Simulation summary

TaCrCa2O6 in C2/m, No. 12, Ti atom occupying a Cr lattice site, site fraction 1/4 by HSE (remark: not the ground state; doubtful: the run may have ended in a false, metastable or unconverged electronic or spin state) → theoretical widest band gap in the vicinity of the Fermi level 2.531 eV, theoretical HOMO-LUMO gap 1.118 eV, total magnetic moment per cell 8 Bohr magnetons
GaZn2Y3, (110) thin film, ~8 Å thick, outermost Ga replaced by Al by r²SCAN → workfunction 3.76 eV
Mg2Rh in P-62m by r²SCAN → cell length a 7.460 Å, lattice parameter c 3.133 Å, ρ_calc 5.000 g/cm³, average nearest-neighbor distance 2.694 Å, shortest interatomic contact 2.612 Å
(100)-oriented MnTl2SiSe4 surface in I-42m, No. 121, film thickness 11.9 Å by HISS (remark: not the ground state) → theoretical band gap E_g 1.30 eV
W2SrBaO8 in I-4m2, No. 119 by HSE → cell length a 7.889 Å, lattice parameter c 7.041 Å
SnCoY in Pnma, No. 62 by r2SCAN+rVV10 → density of states N(E) averaged over approximately E_F ± 0.4 eV 0.656 states/eV per atom
Ga6TeSe2S3 in P3m1, No. 156, Hg atom occupying a Ga lattice site (site 3 of 6), site fraction 1/18 by r2SCAN+D3(BJ) → substitution energy 1.53 eV
IrMgP in Pnma, No. 62 by MGGAC → density of states N(E) averaged over approximately E_F ± 0.4 eV 0.307 states/eV per atom
AlGa7P8 in Pm, No. 6, neutral P-site vacancy (site 3 of 6), 32-atom supercell, elemental reference states by r2SCAN+D3(BJ) → formation energy E_f 4.09 eV
Cs4ClI3 in Cmmm, No. 65, neutral interstitial I, supercell of 32 atoms by r²SCAN (remark: doubtful: the cell, or its vacuum, may be too small for this result) → theoretical widest band gap in the vicinity of the Fermi level 3.407 eV, theoretical HOMO-LUMO gap 0.000 eV
LiCaCoH6 in F-43m, (110) surface, 7.1 Å film by GGA-PBEsol → theoretical band gap E_g 1.87 eV
Pd2Si in P31m, No. 157, W atom occupying a Pd lattice site (4-fold site), site fraction 1/18 by rev-vdW-DF2 (remark: doubtful: it includes the strain energy of another functional's geometry) → substitution energy 2.83 eV
GeSb4S7 in P2_1/m, No. 11, P atom occupying a S lattice site (site 6 of 7), site fraction 1/28 by vdW-DF2 → substitution energy 1.82 eV
PtB in I4/mmm, (100) surface, 5.7 Å film by PET-MAD-S 1.6 (machine-learned potential) → surface energy γ 2.15 J/m2
Mo3TiS7Se in Pm, No. 6, neutral Mo-site vacancy (next to 4 S and 2 Se), supercell of 24 atoms by r²SCAN (remark: doubtful: the cell, or its vacuum, may be too small for this result) → density of states N(E) averaged over approximately E_F ± 0.4 eV 0.436 states/eV per atom
MoAl, (100) film, about 8 Å thick, with Pt for the outermost Al by GGA-PBEsol → density of states N(E) averaged over approximately E_F ± 0.2 eV 0.555 states/eV per atom
Ni4PtFe4Mn in P4mm, No. 99 by GGA-PBEsol → cell volume per atom 11.3 Å^3/atom
PbFCl-type BaFI, O atom occupying a F lattice site, site fraction 1/8 by GGA-PBEsol (remark: doubtful: the moment doesn't fit the electron count, so bands are partly filled on this k-mesh) → theoretical widest band gap in the vicinity of the Fermi level 3.712 eV, theoretical HOMO-LUMO gap 0.000 eV
(110)-oriented Mo5W4 surface in I4/mmm, No. 139, film thickness 20.0 Å by vdW-DF-C09 → workfunction 4.38 eV
wolframite-type MgMoO4 in P2/c, In substituting for Mo, 1 in 4 by TASK → total magnetic moment per cell 3 Bohr magnetons, largest on-site spin moment 0.750 Bohr magnetons
Al4Ga3P6As in Cm, No. 8, In atom occupying a Ga lattice site (site 1 of 3), site fraction 1/9 by r²SCAN → substitution energy 0.38 eV
(100)-oriented Si2CGe surface in C2, No. 5, film thickness 6.9 Å by r²SCAN → average nearest-neighbor distance 1.968 Å, geometric slab thickness excluding atomic radii 6.251 Å, shortest interatomic contact 1.792 Å
MoTa2Si2C5 in P3m1, No. 156 by r2SCAN+SOC → density of states N(E) averaged over approximately E_F ± 0.4 eV 0.404 states/eV per atom
Na2CdSiSeS3 in Cm by HSEsol → cell volume per atom 21.0 Å^3/atom
Se8Te3O in C2 by HSE → median ħω of optical transitions 2.826 eV
CoPdNi in C2/m, (001) surface, 10.1 Å film by r2SCAN+rVV10 (remark: doubtful: it includes the strain energy of another functional's geometry) → surface energy γ 2.24 J/m2
(11-20)-oriented MnNaRb2H6 surface in P-3m1, No. 164, film thickness 5.9 Å by r²SCAN → total magnetic moment per atom 0.20 μB/atom
W13Ta3 in Amm2, No. 38, neutral interstitial C atom, 32-atom supercell, Ta-rich conditions by GGA-PBEsol → formation energy E_f 1.31 eV
(100)-oriented AgBaSi surface in Immm, No. 71, film thickness 4.5 Å by r²SCAN → average nearest-neighbor distance 2.720 Å, geometric slab thickness excluding atomic radii 2.708 Å, shortest interatomic contact 2.265 Å
SnNiTi10Sb4 in C2, No. 5, neutral antisite Ni on the Ti sublattice (15-fold site), 32-atom supercell, elemental reference states by r²SCAN → formation energy E_f 1.19 eV
(100)-oriented Mg3Ge2 surface in P4_32_12, No. 96, film thickness 10.6 Å by DFT-LDA → density of states N(E) averaged over approximately E_F ± 0.2 eV 0.317 states/eV per atom
NiPt2Co in Pmm2, No. 25 by rev-vdW-DF2 (remark: doubtful: it includes the strain energy of another functional's geometry) → heat of formation -0.04 eV atom⁻¹